First-principles data

HSE gives an interstitial Cl atom (Clᵢ) in ordered In₀.₂₅Al₀.₇₅P (space group P-43m) (ordered alloy) (remark: the guest may have taken a host atom's site) a nearest-neighbour Cl–Al distance, charge state +3 of 2.34 Å.
DD-RSH-CAM predicts that an interstitial Cl atom (Clᵢ) in ordered In₀.₂₅Al₀.₇₅As (space group P-43m) (ordered alloy) has a nearest-neighbour Cl–Al distance, charge state +1 of 2.22 Å and a nearest-neighbour Cl–Al distance, charge state -1 of 2.39 Å.